Sn2HfS2Se4 in P3m1
functional: rVV10
atomic volume: 26 Å³ per atom

CrCdInF6 in P312
functional: MS-PBEl
E_f: -2.2 eV atom⁻¹

Zr4Si2CN in P-3m1, -2.25% biaxial strain in the (0001) plane
functional: optB86b-vdW
atomic volume: 15 Å³ per atom

BaNiPF in P4/nmm, -0.8% biaxial strain in the (001) plane
functional: PBEsol
average DOS within approximately ±0.2 eV of the Fermi level: 0.424 states/eV per atom
E_strain: 0.838 meV atom⁻¹
average of the two in-plane principal stresses (tension taken as positive): -0.991 GPa

CdHgZn2Te4 in P3m1
functional: HSE06
computed electronic band gap: 1.1 eV

dimagnesium titanate in Pbam
functional: r2SCAN
relative energy vs. the Fd-3m polymorph: 62.22 meV atom⁻¹

Be2CdZn3Se6 in P3m1
functional: PET-OMat-S (machine-learned potential)
remark: without LO-TO splitting
highest optical phonon frequency at Γ: 521 cm-1

Hf4CN in Cmmm
functional: PET-OMAD-S (machine-learned potential)
lowest ω_opt(Γ) (< 0 if imaginary): -62.39 cm-1